Calculated properties

Q: What does HSE06 on r2SCAN geometries give for an O atom (bonded to 2 Ga and 1 Zn; 2.57 Å from the defect) at an O vacancy holding one H (charge +1; as H on metal; the missing O was bonded to 3 Ga; nearest metals Ga at 1.7 Å, Ga at 1.9 Å, Ga at 2.0 Å, Zn at 3.5 Å and Zn at 3.5 Å) in amorphous phase of In-Ga-Zn-O with 1:3:2 cation stoichiometry (remark: such values missed their lab check; a learned potential made the glass)?
A: The ¹⁷O quadrupolar coupling constant C_Q is 5.18 MHz.

Task: estimate the HSE06 on r2SCAN geometries result for an O atom (bonded to 2 In and 1 Zn; 3.72 Å from the defect) at interstitial H (charge -1; as a hydroxyl; nearest metals Zn at 2.3 Å, Ga at 2.4 Å, In at 2.6 Å, In at 2.6 Å and In at 2.9 Å) in amorphous phase of In-Ga-Zn-O with 10:1:1 cation stoichiometry (remark: such values missed their lab check; a learned potential made the glass; it may ionize in a larger cell; metals trap two of the electrons, and in HSE06 such forms are almost never as stable as charge +1; includes a lasting rearrangement of the glass).
Answer: ¹⁷O quadrupolar coupling constant C_Q 5.82 MHz

Q: What does LAK on r2SCAN geometries give for an O atom (bonded to 2 In and 2 Zn; 2.66 Å from the defect) at an O vacancy (charge +2; the missing O was bonded to 3 In and 1 Ga; nearest metals In at 2.0 Å, Ga at 2.2 Å, In at 2.4 Å, In at 2.8 Å and Zn at 3.5 Å) in amorphous InGaZnO4 with a low mass density of 4.75 g cm⁻³ (remark: such values missed their lab check; a learned potential made the glass)?
A: The ¹⁷O quadrupolar coupling constant C_Q is -3.81 MHz.

Task: estimate the LAK on r2SCAN geometries result for an O atom (bonded to 3 Ga; 2.55 Å from the defect) at an O vacancy holding two H (charge 0; as two H on metals; the missing O was bonded to 3 Ga; nearest metals Ga at 1.6 Å, Ga at 2.2 Å, Ga at 3.1 Å, Zn at 3.2 Å and Ga at 3.3 Å) in amorphous gallium zinc oxide with an atomic Ga:Zn ratio of 2:1 (remark: such values missed their lab check; a learned potential made the glass).
Answer: ¹⁷O quadrupolar coupling constant C_Q 4.72 MHz

Task: estimate the HSE06 on r2SCAN geometries result for an O atom (bonded to 1 In and 2 Ga; 3.75 Å from the defect) at interstitial H (charge -1; as a hydroxyl; nearest metals Ga at 2.3 Å, In at 2.5 Å, In at 2.8 Å, In at 3.1 Å and In at 3.4 Å) in amorphous indium gallium oxide with an atomic In:Ga ratio of 1:1 (remark: such values missed their lab check; a learned potential made the glass; metals trap two of the electrons, and in HSE06 such forms are almost never as stable as charge +1; includes a lasting rearrangement of the glass).
Answer: ¹⁷O quadrupolar coupling constant C_Q 4.80 MHz

Task: estimate the HSE06 on r2SCAN geometries result for an O atom (bonded to 2 In and 1 Zn; 2.72 Å from the defect) at an O vacancy (charge +2; the missing O was bonded to 3 In and 1 Ga; nearest metals Ga at 2.1 Å, In at 2.3 Å, In at 2.4 Å, In at 2.8 Å and Zn at 2.9 Å) in amorphous phase of In-Ga-Zn-O with 3:2:1 cation stoichiometry (remark: such values missed their lab check; a learned potential made the glass; includes a lasting rearrangement of the glass).
Answer: ¹⁷O quadrupolar coupling constant C_Q 5.84 MHz

Task: estimate the LAK on r2SCAN geometries result for an O atom (bonded to 3 In and 1 Zn; 3.54 Å from the defect) at interstitial H (charge +1; as a hydroxyl; nearest metals Zn at 2.2 Å, Zn at 2.6 Å, In at 2.6 Å, In at 2.7 Å and In at 2.8 Å) in amorphous phase of In-Ga-Zn-O with 4:2:3 cation stoichiometry (remark: such values missed their lab check; a learned potential made the glass).
Answer: ¹⁷O quadrupolar coupling constant C_Q 2.09 MHz

Q: What does LAK on r2SCAN geometries give for an O atom (bonded to 1 Ga and 3 Zn; 3.37 Å from the defect) at an O vacancy (charge 0; the missing O was bonded to 1 In, 1 Ga and 2 Zn; nearest metals Zn at 1.6 Å, Ga at 1.8 Å, Zn at 1.8 Å, In at 2.9 Å and Zn at 3.4 Å) in amorphous In-Ga-Zn oxide (In:Ga:Zn = 2:1:2) (remark: such values missed their lab check; a learned potential made the glass; the sign means little, as η is near 1)?
A: The ¹⁷O quadrupolar coupling constant C_Q is -2.24 MHz.

Task: estimate the r²SCAN result for an O atom (bonded to 2 In and 1 Ga at 1.84 to 2.26 Å) in amorphous phase of In-Ga-Zn-O with 1:2:1 cation stoichiometry (defect-free, melt-quenched sample 2) (remark: such values missed their lab check; a learned potential made the glass; the sign means little, as η is near 1).
Answer: ¹⁷O quadrupolar coupling constant C_Q -3.92 MHz and quadrupolar asymmetry parameter ηQ 0.98

Task: estimate the HSE06 on r2SCAN geometries result for an O atom (bonded to 1 In and 2 Ga at 1.87 to 2.10 Å) in amorphous phase of In-Ga-Zn-O with 2:1:1 cation stoichiometry (defect-free, melt-quenched sample 1) (remark: such values missed their lab check; a learned potential made the glass).
Answer: ¹⁷O quadrupolar coupling constant C_Q 4.21 MHz

Task: estimate the r²SCAN result for an O atom (bonded to 3 In; 3.10 Å from the defect) at interstitial H (charge -1; as H on metal; nearest metals Ga at 1.6 Å, In at 2.2 Å, Ga at 3.0 Å, Zn at 3.0 Å and Ga at 3.3 Å) in amorphous In-Ga-Zn oxide (In:Ga:Zn = 2:3:1) (remark: such values missed their lab check; a learned potential made the glass; usually not the lowest form at this charge; includes a lasting rearrangement of the glass).
Answer: ¹⁷O quadrupolar coupling constant C_Q 6.21 MHz and quadrupolar asymmetry parameter ηQ 0.24

Task: estimate the HSE06 on r2SCAN geometries result for an O atom (bonded to 3 In and 1 Ga; 2.72 Å from the defect) at interstitial H (charge -1; as H on metal; nearest metals In at 1.7 Å, Ga at 2.3 Å, In at 3.0 Å, Ga at 3.2 Å and Ga at 3.2 Å) in amorphous In-Ga oxide (In:Ga = 3:1) (remark: such values missed their lab check; a learned potential made the glass; the structure isn't a minimum in HSE06; usually not the lowest form at this charge; includes a lasting rearrangement of the glass).
Answer: ¹⁷O quadrupolar coupling constant C_Q -2.37 MHz

Q: What does HSE06 on r2SCAN geometries give for an O atom (bonded to 2 In and 2 Zn at 2.00 to 2.21 Å) in amorphous phase of In-Ga-Zn-O with 5:1:6 cation stoichiometry (defect-free, melt-quenched sample 4) (remark: such values missed their lab check; a learned potential made the glass; the sign means little, as η is near 1)?
A: The ¹⁷O quadrupolar coupling constant C_Q is 2.41 MHz.

Q: What does HSE06 on r2SCAN geometries give for an O atom (bonded to 2 In, 1 Ga and 1 Zn; 2.77 Å from the defect) at interstitial H (charge -1; as H on metal; nearest metals In at 1.9 Å, In at 2.0 Å, In at 2.8 Å, In at 3.1 Å and In at 3.4 Å) in amorphous In-Ga-Zn oxide (In:Ga:Zn = 2:2:1) (remark: such values missed their lab check; a learned potential made the glass; usually not the lowest form at this charge; the sign means little, as η is near 1)?
A: The ¹⁷O quadrupolar coupling constant C_Q is -1.67 MHz.

Task: estimate the r²SCAN result for an O atom (bonded to 3 In and 1 Zn at 1.99 to 2.28 Å) in amorphous phase of In-Ga-Zn-O with 4:1:1 cation stoichiometry (defect-free, melt-quenched sample 3) (remark: such values missed their lab check; a learned potential made the glass).
Answer: ¹⁷O quadrupolar coupling constant C_Q -1.09 MHz and quadrupolar asymmetry parameter ηQ 0.33

Task: estimate the HSE06 on r2SCAN geometries result for an O atom (bonded to 2 In and 2 Zn; 3.69 Å from the defect) at interstitial H (charge -1; as a hydroxyl; nearest metals Zn at 2.3 Å, Zn at 2.4 Å, Zn at 2.5 Å, In at 2.8 Å and Zn at 3.0 Å) in amorphous indium zinc oxide with an atomic In:Zn ratio of 1:2 (remark: such values missed their lab check; a learned potential made the glass; metals trap two of the electrons, and in HSE06 such forms are almost never as stable as charge +1).
Answer: ¹⁷O quadrupolar coupling constant C_Q -3.51 MHz

Task: estimate the r²SCAN result for an O atom (bonded to 3 Ga; 3.05 Å from the defect) at an O vacancy (charge +2; the missing O was bonded to 3 Ga; nearest metals Ga at 1.9 Å, Ga at 2.1 Å, Ga at 2.3 Å, Ga at 3.0 Å and Ga at 3.1 Å) in amorphous Ga2O3 (remark: such values missed their lab check; a learned potential made the glass; includes a lasting rearrangement of the glass).
Answer: ¹⁷O quadrupolar coupling constant C_Q 6.25 MHz and quadrupolar asymmetry parameter ηQ 0.40

Q: What does r²SCAN give for an O atom (bonded to 3 Ga at 1.80 to 1.94 Å) in amorphous indium gallium oxide with an atomic In:Ga ratio of 1:5 (defect-free, melt-quenched sample 1) (remark: such values missed their lab check; a learned potential made the glass)?
A: The ¹⁷O quadrupolar coupling constant C_Q is 4.03 MHz and the quadrupolar asymmetry parameter ηQ is 0.59.

Q: What does r²SCAN give for an O atom (bonded to 3 In and 1 Ga; 3.12 Å from the defect) at interstitial H (charge -1; as a hydroxyl; nearest metals In at 2.5 Å, In at 2.6 Å, In at 2.7 Å, Zn at 2.8 Å and In at 2.8 Å) in amorphous phase of In-Ga-Zn-O with 3:1:1 cation stoichiometry (remark: such values missed their lab check; a learned potential made the glass; metals trap two of the electrons, and in HSE06 such forms are almost never as stable as charge +1; includes a lasting rearrangement of the glass)?
A: The ¹⁷O quadrupolar coupling constant C_Q is 2.10 MHz and the quadrupolar asymmetry parameter ηQ is 0.53.

Task: estimate the r²SCAN result for an O atom (bonded to 3 In and 1 Zn; to 2 In and 1 Zn without the defect; 2.75 Å from the defect) at an O vacancy holding one H (charge +1; as H on metal; the missing O was bonded to 3 In and 1 Zn; nearest metals Zn at 1.6 Å, In at 2.1 Å, In at 2.6 Å, Zn at 3.0 Å and In at 3.0 Å) in amorphous phase of In-Ga-Zn-O with 5:1:3 cation stoichiometry (remark: such values missed their lab check; a learned potential made the glass).
Answer: ¹⁷O quadrupolar coupling constant C_Q -2.24 MHz and quadrupolar asymmetry parameter ηQ 0.17

Q: What does r2SCAN with semicore states give for an O atom (bonded to 3 In at 2.10 to 2.24 Å) in amorphous In-Ga-Zn oxide (In:Ga:Zn = 3:1:2) (defect-free, quenched sample 1) (remark: such values missed their lab check; a learned potential made the glass)?
A: The ¹⁷O quadrupolar coupling constant C_Q is 4.74 MHz.

Q: What does HSE06 on r2SCAN geometries give for an O atom (bonded to 1 In, 1 Ga and 2 Zn; to 1 In, 1 Ga and 1 Zn without the defect; 3.84 Å from the defect) at interstitial H (charge +1; as a hydroxyl; nearest metals Zn at 2.3 Å, Zn at 2.5 Å, Ga at 2.5 Å, In at 2.9 Å and Ga at 3.0 Å) in amorphous phase of In-Ga-Zn-O with 1:1:2 cation stoichiometry (remark: such values missed their lab check; a learned potential made the glass)?
A: The ¹⁷O quadrupolar coupling constant C_Q is 2.46 MHz.

Task: estimate the r²SCAN result for an O atom (bonded to 4 Zn; 2.64 Å from the defect) at an O vacancy (charge 0; the missing O was bonded to 1 In and 3 Zn; nearest metals Zn at 1.7 Å, Zn at 1.8 Å, Zn at 2.1 Å, In at 2.2 Å and Zn at 2.9 Å) in amorphous In-Zn oxide (In:Zn = 1:5) (remark: such values missed their lab check; a learned potential made the glass; it may ionize in a larger cell).
Answer: ¹⁷O quadrupolar coupling constant C_Q 2.83 MHz and quadrupolar asymmetry parameter ηQ 0.49